DFT results

YAl2 [P6/mmm], -2% biaxial strain in the (0001) plane by DFT (LDA) -> lowest optical phonon frequency at Γ (imaginary shown as negative) 147.2 cm^-1
AlAuSr2 [R3m] by DFT-r2SCAN -> formation energy per atom -0.52 eV/atom